Simulation summary

Calculations on a neutral S monovacancy (site 4 of 6) in monoclinic lead cadmium sulfide PbCd5S6 (Pm, monoclinic) (24-atom cell, from the pure elements) with r2SCAN yield a formation energy of 3.1 eV.
With rev-vdW-DF2, we obtain for a neutral S monovacancy (site 3 of 3) in hexagonal W3MoS6Te2 (P-6m2, hexagonal) (36-atom cell, from the pure elements) a formation energy of 3.4 eV.
Calculations on a neutral I self-interstitial in rhombohedral potassium iododichloride (KICl2) (R-3m, rhombohedral) (28-atom cell, from the pure elements) with LDA (remark: doubtful: it includes the strain energy of another functional's geometry) yield a formation energy of 0.2 eV.
Calculations on a neutral P self-interstitial in tetragonal La2PAs (P4/mmm, tetragonal) (32-atom cell, from the pure elements) with PET-OMat-S (machine-learned potential) yield a formation energy of 1.3 eV.
Calculations on a neutral Al monovacancy (site 1 of 3) in monoclinic Al3B3P4As2 (Cm, monoclinic) (48-atom cell, from the pure elements) with PBEsol yield a formation energy of 1.5 eV.
With HSE06, we obtain for neutral Ru on the Sn site in tetragonal Ru2GeSn (P4/mmm, tetragonal) (32-atom cell, from the pure elements) (remark: doubtful: it includes the strain energy of another functional's geometry) a formation energy of 1.5 eV.
With OFR2, we obtain for a neutral Ir vacancy in Ta2NbIr (P42/mmc) (32-atom cell, from the pure elements) (remark: doubtful: it includes the strain energy of another functional's geometry) a formation energy of 5.7 eV.
With HSE06, we obtain for a neutral Cu monovacancy (4-fold site) in monoclinic intermetallic Ca3Cu3Zn8 (C2/m, monoclinic) (28-atom cell, from the pure elements) (remark: doubtful: it includes the strain energy of another functional's geometry) a formation energy of 0.4 eV.
With PBEsol+D3(BJ), we obtain for a neutral Te vacancy (site 3 of 6) in Mg2HgZn3Te6 (P3m1) (36-atom cell, from the pure elements) (remark: doubtful: it includes the strain energy of another functional's geometry) a formation energy of 1.8 eV.
Calculations on a neutral N interstitial defect in monoclinic intermetallic Ca4MgSn3 (C2/c, monoclinic) (32-atom cell, from the pure elements) with PET-OMAD-S (machine-learned potential) yield a formation energy of -0.1 eV.
Calculations on a neutral O monovacancy (site 6 of 6) in monoclinic magnesium cadmium zinc oxide MgCd3Zn2O6 (Cm, monoclinic) (24-atom cell, from the pure elements) with PBEsol yield a formation energy of 3.0 eV.
With PBEsol, we obtain for a neutral Li monovacancy in orthorhombic sodium lithium iodide Na3LiI4 (Cmmm, orthorhombic) (32-atom cell, from the pure elements) a formation energy of 3.4 eV.
Calculations on a neutral C interstitial defect in rhombohedral Y8GeAs3Te3 (R-3m, rhombohedral) (30-atom cell, from the pure elements) with r2SCAN+SOC (remark: doubtful: it includes the strain energy of another functional's geometry) yield a formation energy of -0.5 eV.
With HSE06, we obtain for a neutral La-on-Mg antisite in MgLaGa2Al (I-4m2) (25-atom cell, from the pure elements) (remark: doubtful: it includes the strain energy of another functional's geometry) a formation energy of 1.5 eV.
With r2SCAN, we obtain for a neutral La monovacancy (next to 4 Ge, 4 La, 8 Ni and 6 P) in tetragonal La2Ni4GeP3 (P4mm, tetragonal) (30-atom cell, from the pure elements) a formation energy of 4.4 eV.
Calculations on a neutral O monovacancy (next to 1 Mg and 1 Ta) in trigonal Ba3MgTaNbO9 (P3m1, trigonal) (30-atom cell, from the pure elements) with optPBE-vdW (remark: doubtful: it includes the strain energy of another functional's geometry) yield a formation energy of 6.8 eV.